Relaxed structures from a DFT study of interstitial Au at the 90° Shockley partial in Si (Fd-3m)

They can include metastable forms and reference structures, such as a clean host or a free molecule. Learned potentials proposed many of the starting structures, and made any amorphous part.

The defect in the dipole's cell (AuSi576, charge +1), relaxed in r2SCAN:
577
Lattice="18.8602 -18.9094 0.0129 21.0645 18.9094 -0.0214 0 0 15.3992" pbc="T T T"
Si 19.683 -16.149 0.036
Si 21.862 -15.346 0.029
Si 15.085 -12.992 0.019
Si 21.752 -12.99 0.017
Si 17.306 -12.198 0.02
Si 23.935 -12.161 0.014
Si 10.55 -9.86 0.02
Si 17.267 -9.834 0.015
Si 23.904 -9.82 0.01
Si 19.492 -9.051 0.013
Si 19.517 -6.691 0.013
Si 26.125 -6.702 0.002
Si 8.258 -5.885 0.011
Si 15.068 -5.895 0.007
Si 21.743 -5.903 0.01
Si 28.337 -5.938 0.025
Si 28.376 -3.594 0.034
Si 15.162 -3.53 0.006
Si 21.841 -3.545 0.012
Si 3.683 -2.761 0.021
Si 17.434 -2.756 0.007
Si 24.074 -2.757 0.004
Si 17.727 -0.406 0.016
Si 1.095 0.395 0.033
Si 19.962 0.4 0.001
Si 20.243 2.749 0.013
Si 34.028 2.712 0.017
Si 7.354 2.788 0.001
Si 13.744 2.894 0.017
Si 29.338 3.432 0.043
Si 22.489 3.545 0.018
Si 15.951 3.607 0.007
Si 36.244 3.554 0.007
Si 29.364 5.829 0.022
Si 16.015 5.943 0.01
Si 22.611 5.903 0.008
Si 18.223 6.716 0.005
Si 24.857 6.678 0.012
Si 31.609 6.651 0.006
Si 24.89 9.045 0.006
Si 11.646 9.059 -0.008
Si 18.246 9.062 0.007
Si 13.85 9.825 0.026
Si 27.126 9.827 0.017
Si 20.454 9.851 0
Si 20.421 12.206 -0.002
Si 27.102 12.202 0.003
Si 16.017 12.947 -0.009
Si 22.631 12.993 -0.003
Si 22.539 15.351 -0.005
Si 18.102 16.135 -0.011
Si 3.358 -0.402 0.082
Si 7.636 0.425 0.072
Si 13.825 12.158 0.059
Si 30.589 -2.856 0.153
Si 13.347 0.613 0.263
Si 31.128 -0.61 0.644
Si 11.136 0.615 1.255
Si 33.332 -0.6 1.653
Si 11.717 -3.425 1.807
Si 10.584 2.866 1.761
Si 16.339 -16.144 1.942
Si 18.543 -15.343 1.945
Si 18.436 -12.987 1.94
Si 25.035 -12.96 1.924
Si 13.904 -12.252 1.939
Si 20.642 -12.196 1.938
Si 13.897 -9.86 1.931
Si 20.603 -9.841 1.934
Si 27.191 -9.821 1.908
Si 16.136 -9.061 1.941
Si 29.408 -9.099 1.927
Si 9.43 -9.039 1.945
Si 22.81 -9.043 1.936
Si 29.4 -6.78 1.933
Si 16.165 -6.685 1.942
Si 22.832 -6.693 1.933
Si 9.434 -6.636 1.932
Si 18.411 -5.907 1.939
Si 25.047 -5.912 1.926
Si 11.685 -5.824 1.87
Si 25.132 -3.561 1.928
Si 4.836 -3.538 1.95
Si 18.51 -3.543 1.942
Si 33.742 -2.889 1.932
Si 20.759 -2.752 1.932
Si 14.052 -2.701 1.909
Si 21.034 -0.4 1.916
Si 27.601 -0.433 1.884
Si 23.305 0.389 1.867
Si 37.714 0.404 1.912
Si 23.614 2.737 1.921
Si 4.107 2.759 1.936
Si 16.957 2.758 1.939
Si 32.739 3.39 1.932
Si 25.913 3.487 1.918
Si 6.251 3.608 1.907
Si 19.179 3.552 1.937
Si 12.716 3.729 1.922
Si 32.727 5.804 1.922
Si 19.292 5.907 1.932
Si 25.987 5.864 1.923
Si 12.738 6.036 1.931
Si 14.951 6.74 1.936
Si 21.516 6.701 1.931
Si 8.351 6.766 1.863
Si 28.267 9.027 1.939
Si 14.954 9.067 1.946
Si 21.552 9.06 1.929
Si 23.778 9.845 1.928
Si 17.151 9.853 1.932
Si 17.114 12.197 1.93
Si 23.755 12.21 1.925
Si 19.307 12.99 1.924
Si 25.978 13.006 1.928
Si 19.209 15.34 1.915
Si 21.396 16.142 1.917
Si 21.086 18.501 1.925
Si 31.59 -6.011 2.02
Si 27.348 -2.79 1.958
Si 7.059 -2.709 1.957
Si 14.524 -0.373 2.01
Si 4.491 0.41 2.001
Si 16.738 0.403 1.962
Si 30.387 2.645 2.03
Si 28.249 6.627 1.961
Si 31.569 -3.686 2.086
Si 6.801 -0.343 2.108
Si 29.8 0.339 2.308
Si 11.234 -0.343 3.462
Si 34.251 0.341 3.669
Si 9.48 3.682 3.697
Si 26.093 -9.072 3.839
Si 12.778 -9.029 3.847
Si 26.09 -6.746 3.85
Si 12.791 -6.631 3.825
Si 24.065 -2.762 3.847
Si 10.658 -2.65 3.755
Si 24.283 -0.408 3.824
Si 36.567 -0.415 3.781
Si 1.116 0.403 3.842
Si 26.503 0.366 3.776
Si 33.998 2.708 3.828
Si 13.685 2.782 3.829
Si 22.509 3.541 3.84
Si 36.228 3.536 3.835
Si 22.624 5.905 3.848
Si 9.457 6.006 3.765
Si 24.872 6.682 3.844
Si 24.908 9.058 3.847
Si 20.411 12.196 3.849
Si 27.146 12.25 3.848
Si 22.619 12.984 3.847
Si 22.52 15.339 3.84
Si 18.105 16.147 3.838
Si 19.683 -16.146 3.857
Si 21.862 -15.34 3.864
Si 15.077 -13.008 3.857
Si 21.748 -12.991 3.861
Si 17.3 -12.211 3.861
Si 23.938 -12.194 3.858
Si 10.549 -9.868 3.864
Si 23.895 -9.852 3.855
Si 17.268 -9.846 3.859
Si 19.492 -9.059 3.858
Si 19.519 -6.7 3.857
Si 28.305 -6.046 3.853
Si 15.052 -5.869 3.864
Si 21.742 -5.906 3.856
Si 8.321 -5.805 3.865
Si 28.323 -3.74 3.861
Si 21.839 -3.551 3.851
Si 34.811 -3.603 3.886
Si 15.121 -3.492 3.87
Si 8.311 -3.39 3.855
Si 3.657 -2.77 3.864
Si 17.413 -2.742 3.866
Si 3.345 -0.41 3.868
Si 17.712 -0.393 3.922
Si 13.428 0.425 3.902
Si 19.98 0.398 3.871
Si 20.26 2.749 3.853
Si 26.982 2.693 3.881
Si 7.31 2.891 3.859
Si 15.898 3.557 3.86
Si 29.359 5.822 3.916
Si 15.992 5.909 3.861
Si 31.61 6.638 3.853
Si 18.204 6.695 3.856
Si 11.647 6.771 3.853
Si 18.233 9.047 3.855
Si 11.641 9.09 3.859
Si 13.857 9.816 3.878
Si 20.443 9.84 3.854
Si 27.148 9.858 3.855
Si 13.84 12.138 3.908
Si 16.015 12.963 3.865
Si 30.455 -2.874 4.019
Si 29.327 3.423 3.979
Si 7.711 0.6 4.124
Si 29.896 -0.624 4.514
Si 9.912 0.606 5.126
Si 27.683 -0.627 5.518
Si 10.452 2.849 5.63
Si 11.708 -3.435 5.74
Si 33.408 -0.42 5.706
Si 37.717 0.394 5.693
Si 8.363 6.745 5.714
Si 21.118 18.506 5.738
Si 16.372 -16.152 5.751
Si 18.564 -15.349 5.776
Si 18.432 -12.992 5.786
Si 25.031 -12.947 5.796
Si 13.954 -12.199 5.78
Si 20.638 -12.204 5.787
Si 13.92 -9.825 5.769
Si 20.594 -9.85 5.785
Si 27.197 -9.833 5.759
Si 22.8 -9.061 5.779
Si 29.402 -9.071 5.793
Si 9.428 -9.046 5.788
Si 16.156 -9.044 5.781
Si 29.394 -6.75 5.8
Si 16.179 -6.679 5.778
Si 22.813 -6.716 5.781
Si 9.433 -6.646 5.787
Si 31.599 -6.007 5.841
Si 18.422 -5.905 5.78
Si 25.023 -5.95 5.774
Si 11.68 -5.833 5.764
Si 4.82 -3.555 5.78
Si 25.075 -3.615 5.775
Si 18.522 -3.547 5.778
Si 27.284 -2.908 5.763
Si 20.769 -2.753 5.776
Si 33.693 -2.785 5.791
Si 7.029 -2.711 5.771
Si 14.014 -2.695 5.819
Si 21.045 -0.404 5.787
Si 4.326 0.405 5.82
Si 16.582 0.408 5.846
Si 23.279 0.4 5.765
Si 23.575 2.749 5.775
Si 4.096 2.77 5.78
Si 16.95 2.75 5.785
Si 19.183 3.542 5.777
Si 25.843 3.523 5.768
Si 32.875 3.522 5.787
Si 6.25 3.628 5.8
Si 12.662 3.584 5.756
Si 12.706 5.929 5.764
Si 19.292 5.901 5.778
Si 25.966 5.89 5.78
Si 32.796 5.891 5.77
Si 14.916 6.699 5.786
Si 21.52 6.689 5.774
Si 28.223 6.664 5.806
Si 14.936 9.039 5.801
Si 21.553 9.049 5.774
Si 28.256 9.05 5.787
Si 17.141 9.827 5.782
Si 23.779 9.832 5.773
Si 17.115 12.172 5.78
Si 23.75 12.197 5.769
Si 19.304 12.988 5.772
Si 25.971 12.991 5.771
Si 19.216 15.344 5.764
Si 21.406 16.144 5.767
Si 31.571 -3.686 5.888
Si 6.533 -0.377 5.883
Si 14.261 -0.334 5.948
Si 30.648 2.675 5.889
Si 31.214 0.367 6.156
Si 9.817 -0.375 7.31
Si 26.737 0.316 7.523
Si 10.408 -2.684 7.597
Si 24.419 -0.418 7.632
Si 34.552 0.383 7.572
Si 34.175 2.746 7.637
Si 9.472 3.675 7.588
Si 9.447 5.997 7.642
Si 19.671 -16.15 7.712
Si 15.291 -15.329 7.684
Si 21.853 -15.348 7.717
Si 15.103 -12.974 7.705
Si 21.749 -12.992 7.713
Si 17.321 -12.186 7.715
Si 23.932 -12.165 7.712
Si 10.548 -9.858 7.716
Si 17.275 -9.825 7.711
Si 23.9 -9.825 7.708
Si 12.789 -9.052 7.697
Si 19.498 -9.046 7.711
Si 26.107 -9.048 7.685
Si 12.814 -6.666 7.675
Si 19.517 -6.688 7.71
Si 26.116 -6.712 7.699
Si 28.33 -5.954 7.72
Si 8.258 -5.885 7.711
Si 15.069 -5.895 7.705
Si 21.743 -5.904 7.707
Si 28.352 -3.614 7.725
Si 34.798 -3.608 7.699
Si 8.185 -3.512 7.699
Si 15.163 -3.53 7.704
Si 21.836 -3.546 7.706
Si 3.684 -2.76 7.719
Si 17.436 -2.756 7.704
Si 24.068 -2.763 7.695
Si 17.73 -0.406 7.713
Si 36.751 -0.415 7.652
Si 1.097 0.395 7.725
Si 19.967 0.399 7.694
Si 20.25 2.748 7.706
Si 26.975 2.683 7.653
Si 7.35 2.788 7.702
Si 13.746 2.894 7.717
Si 29.272 3.44 7.686
Si 22.498 3.543 7.705
Si 15.953 3.607 7.708
Si 29.354 5.837 7.723
Si 16.015 5.943 7.71
Si 22.612 5.902 7.705
Si 11.65 6.74 7.684
Si 18.224 6.715 7.704
Si 24.856 6.676 7.707
Si 31.605 6.65 7.684
Si 24.89 9.043 7.704
Si 11.645 9.062 7.691
Si 18.246 9.062 7.707
Si 13.849 9.828 7.726
Si 20.455 9.85 7.699
Si 27.125 9.827 7.714
Si 20.422 12.205 7.696
Si 27.102 12.203 7.702
Si 16.013 12.958 7.699
Si 22.632 12.993 7.696
Si 22.54 15.351 7.692
Si 18.108 16.132 7.689
Si 30.566 -2.892 7.844
Si 3.36 -0.401 7.779
Si 7.635 0.426 7.771
Si 13.823 12.162 7.759
Si 13.348 0.613 7.963
Si 31.05 -0.634 8.319
Si 11.136 0.616 8.955
Si 33.333 -0.6 9.299
Si 11.718 -3.426 9.506
Si 10.583 2.867 9.46
Si 16.379 -16.14 9.636
Si 18.571 -15.341 9.642
Si 18.439 -12.985 9.639
Si 25.032 -12.961 9.623
Si 13.939 -12.232 9.639
Si 20.644 -12.199 9.637
Si 13.91 -9.843 9.631
Si 20.599 -9.846 9.634
Si 27.188 -9.822 9.608
Si 16.149 -9.051 9.64
Si 22.804 -9.055 9.635
Si 29.406 -9.1 9.627
Si 9.428 -9.042 9.644
Si 29.395 -6.781 9.635
Si 16.169 -6.678 9.642
Si 22.815 -6.71 9.633
Si 9.434 -6.637 9.631
Si 18.415 -5.904 9.638
Si 25.026 -5.944 9.626
Si 11.686 -5.825 9.57
Si 25.083 -3.603 9.627
Si 4.836 -3.537 9.649
Si 18.511 -3.541 9.641
Si 20.76 -2.752 9.631
Si 14.054 -2.702 9.609
Si 27.442 -0.538 9.578
Si 21.031 -0.401 9.614
Si 23.3 0.386 9.564
Si 37.736 0.409 9.6
Si 23.602 2.735 9.62
Si 4.092 2.759 9.634
Si 16.963 2.756 9.637
Si 19.187 3.548 9.634
Si 25.893 3.487 9.617
Si 6.24 3.607 9.605
Si 33.215 3.57 9.63
Si 12.715 3.73 9.622
Si 19.294 5.904 9.63
Si 25.978 5.865 9.623
Si 32.736 5.888 9.624
Si 12.738 6.037 9.631
Si 14.951 6.741 9.635
Si 21.518 6.698 9.629
Si 8.348 6.765 9.563
Si 28.264 9.03 9.639
Si 14.954 9.069 9.646
Si 21.553 9.058 9.628
Si 23.779 9.844 9.627
Si 17.151 9.852 9.631
Si 17.116 12.197 9.629
Si 23.755 12.209 9.624
Si 19.31 12.987 9.623
Si 25.979 13.006 9.627
Si 19.217 15.336 9.612
Si 21.403 16.141 9.615
Si 21.101 18.5 9.623
Si 31.588 -6.013 9.722
Si 27.291 -2.87 9.657
Si 33.718 -2.895 9.655
Si 7.059 -2.708 9.657
Si 14.526 -0.374 9.709
Si 4.488 0.412 9.7
Si 16.742 0.402 9.661
Si 29.928 2.518 9.743
Si 28.239 6.63 9.661
Si 31.545 -3.687 9.792
Si 6.799 -0.342 9.807
Si 29.607 0.204 10.001
Au 32.07 1.511 10.037
Si 11.234 -0.343 11.162
Si 34.306 0.371 11.408
Si 9.476 3.682 11.395
Si 26.09 -9.078 11.541
Si 12.779 -9.032 11.549
Si 12.791 -6.631 11.525
Si 10.658 -2.65 11.454
Si 24.254 -0.415 11.534
Si 36.614 -0.418 11.474
Si 1.116 0.404 11.547
Si 26.467 0.352 11.497
Si 13.687 2.782 11.527
Si 22.511 3.54 11.548
Si 22.622 5.904 11.549
Si 9.455 6.007 11.465
Si 24.869 6.682 11.547
Si 24.907 9.058 11.547
Si 20.413 12.195 11.549
Si 27.146 12.251 11.548
Si 22.621 12.983 11.547
Si 22.523 15.339 11.541
Si 18.116 16.143 11.535
Si 19.676 -16.146 11.574
Si 15.308 -15.344 11.602
Si 21.857 -15.342 11.572
Si 15.099 -12.989 11.569
Si 21.745 -12.993 11.564
Si 17.318 -12.196 11.565
Si 23.936 -12.197 11.559
Si 10.546 -9.867 11.566
Si 23.892 -9.856 11.557
Si 17.276 -9.836 11.562
Si 19.498 -9.055 11.56
Si 26.083 -6.753 11.553
Si 19.519 -6.698 11.559
Si 28.299 -6.056 11.558
Si 15.053 -5.869 11.565
Si 21.74 -5.908 11.558
Si 8.321 -5.805 11.565
Si 28.305 -3.753 11.572
Si 21.831 -3.554 11.555
Si 34.817 -3.601 11.592
Si 15.123 -3.492 11.57
Si 8.311 -3.391 11.555
Si 3.659 -2.769 11.565
Si 24.054 -2.771 11.553
Si 17.415 -2.743 11.567
Si 3.345 -0.409 11.571
Si 17.714 -0.393 11.622
Si 13.429 0.425 11.601
Si 19.984 0.397 11.574
Si 20.262 2.749 11.556
Si 26.913 2.69 11.605
Si 34.175 2.768 11.622
Si 7.305 2.891 11.557
Si 15.901 3.555 11.558
Si 29.344 5.824 11.615
Si 15.993 5.908 11.559
Si 31.602 6.638 11.575
Si 18.206 6.692 11.554
Si 11.647 6.773 11.552
Si 18.236 9.043 11.552
Si 11.64 9.092 11.56
Si 13.857 9.818 11.578
Si 20.444 9.839 11.553
Si 27.147 9.858 11.556
Si 13.839 12.141 11.611
Si 16.017 12.962 11.563
Si 30.438 -2.885 11.731
Si 29.227 3.429 11.748
Si 7.709 0.601 11.824
Si 29.856 -0.647 12.237
Si 9.912 0.606 12.825
Si 27.656 -0.635 13.239
Si 10.452 2.849 13.327
Si 11.708 -3.436 13.439
Si 33.41 -0.421 13.409
Si 37.717 0.397 13.411
Si 8.363 6.745 13.415
Si 21.119 18.505 13.443
Si 16.386 -16.151 13.529
Si 18.574 -15.348 13.514
Si 18.433 -12.992 13.496
Si 25.031 -12.947 13.498
Si 13.955 -12.199 13.489
Si 20.639 -12.204 13.492
Si 20.594 -9.85 13.489
Si 13.921 -9.825 13.473
Si 27.197 -9.832 13.461
Si 22.8 -9.062 13.482
Si 29.402 -9.07 13.496
Si 9.427 -9.047 13.493
Si 16.156 -9.044 13.484
Si 16.179 -6.679 13.48
Si 22.811 -6.718 13.484
Si 29.395 -6.75 13.505
Si 9.432 -6.646 13.487
Si 25.02 -5.953 13.478
Si 31.599 -6.005 13.545
Si 18.422 -5.905 13.483
Si 11.68 -5.833 13.464
Si 4.82 -3.555 13.481
Si 25.067 -3.62 13.482
Si 18.521 -3.547 13.482
Si 27.275 -2.916 13.477
Si 20.768 -2.754 13.483
Si 33.694 -2.787 13.487
Si 7.029 -2.712 13.471
Si 14.014 -2.695 13.519
Si 21.042 -0.404 13.496
Si 4.326 0.405 13.523
Si 16.582 0.408 13.546
Si 23.275 0.399 13.482
Si 23.564 2.749 13.493
Si 4.096 2.77 13.486
Si 16.95 2.75 13.485
Si 19.183 3.542 13.479
Si 25.827 3.526 13.507
Si 32.876 3.531 13.491
Si 6.25 3.628 13.502
Si 12.663 3.584 13.454
Si 12.706 5.929 13.462
Si 19.292 5.901 13.478
Si 25.963 5.892 13.483
Si 32.795 5.897 13.487
Si 14.917 6.698 13.484
Si 21.519 6.689 13.476
Si 28.222 6.664 13.514
Si 14.937 9.037 13.499
Si 21.553 9.049 13.475
Si 28.255 9.05 13.489
Si 17.142 9.822 13.477
Si 23.779 9.832 13.474
Si 17.118 12.165 13.475
Si 23.75 12.197 13.47
Si 19.305 12.988 13.472
Si 25.971 12.991 13.471
Si 19.218 15.345 13.469
Si 21.408 16.143 13.467
Si 31.571 -3.683 13.596
Si 6.533 -0.377 13.584
Si 14.261 -0.334 13.647
Si 30.645 2.677 13.579
Si 31.216 0.367 13.847
Si 9.818 -0.376 15.009
Si 26.754 0.329 15.246
Si 10.408 -2.684 15.296
Si 24.434 -0.414 15.343
Si 34.518 0.377 15.299
Si 9.475 3.674 15.286
Si 9.448 5.996 15.341
Si 12.787 -9.05 15.399
Si 26.11 -9.041 15.386
Si 12.813 -6.666 15.376
Si 34.802 -3.627 15.388
Si 8.185 -3.512 15.399
Si 36.728 -0.41 15.359
Si 27.02 2.689 15.367
Si 11.651 6.738 15.383
